{"formula": "Hg3ZnSeTe3", "sg": "Pmm2, No. 25", "case": "ε_biax = +0.8% in the (001) plane", "xc": "PET-OMAD-S (machine-learned potential)", "min. optical phonon freq. at Γ (imag. as negative) [cm⁻¹]": 18.41}